Simulation summary

| compound | space group | system | functional | remark | result |
|---|---|---|---|---|---|
| MnSe | I-4m2 | Al substituting for Mn, 1 in 16 | AM05 | doubtful: the moment doesn't fit the electron count, so bands are partly filled on this k-mesh | net spin magnetisation per cell 4.42 μB; maximum local spin moment 4.100 μB |
| stibnite antimony sulfide | - | Sb-site vanadium (3-fold site), 1/16 substitution | DFT (PBEsol) | - | net spin magnetisation per cell 2 μB; maximum local spin moment 2.215 μB |
| KO2Tl | R-3m | Tl-site Cd, 1/13 substitution | DFT (PBEsol) | - | net spin magnetisation per cell 1 μB; maximum local spin moment 0.115 μB |
| tin disulfide | C2/m | S-site Bi, 1/24 substitution | r2SCAN+D3(BJ) | - | net spin magnetisation per cell 1 μB; maximum local spin moment 0.435 μB |
| strontium iodide | R-3m | I-site Se (site 2 of 2), 1/16 substitution | rVV10 | - | net spin magnetisation per cell 1 μB |
| HS2Sb | P-1 | neutral Sb vacancy defect, supercell of 32 atoms | rVV10 | doubtful: the moment doesn't fit the electron count, so bands are partly filled on this k-mesh | net spin magnetisation per cell 0.775 μB; maximum local spin moment 0.093 μB |
| MgMn5O8 | I-4m2 | Mn-site Mo (site 1 of 2), 1/10 substitution | r2SCAN meta-GGA | not the ground state | net spin magnetisation per cell 41 μB; maximum local spin moment 4.472 μB |
| Al2Ga3N4P | Cm | Al-site Hg (site 1 of 2), 1/6 substitution | RS-DDH | doubtful | net spin magnetisation per cell 0.000 μB; maximum local spin moment 0.000 μB |